Within AMSET (r2SCAN's bands fitted to HSE06's, with spin-orbit coupling), KSnGeH in P3m1 (temperature: 300, bands: hse06, carriers: electrons, doping: 19) is found to have an electron mobility at 300 K (AMSET) of 1340 cm²/Vs, an AMSET electron mobility along the second-best axis at 300 K of 1878 cm²/Vs, a relative contribution of polar optical phonons to electron scattering in the pure crystal at 300 K of 83 %, an electron POP scattering rate at 300 K (undoped crystal) of 13.5 per ps, an electron drift mobility μ computed using AMSET at a carrier density of 10¹⁹ cm⁻³ and 300 K of 789 cm²/Vs and a σ (AMSET, n<sub>e</sub> = 10¹⁹ cm⁻³, T = 300 K) of 1264 S/cm.
orthorhombic InCd<sub>2</sub>AgSe<sub>4</sub> in Pmn2<sub>1</sub>, no. 31 (temperature: 300, carriers: electrons, doping: 19) was studied in AMSET in r2SCAN, where its electron mobility at 300 K (AMSET) equals 646 cm²/Vs, its S (AMSET, n<sub>e</sub> = 10¹⁹ cm⁻³, T = 300 K) equals -73 μV K⁻¹ and its maximum n-type power factor at 300 K (AMSET) equals 5.6 μW/(cm K²).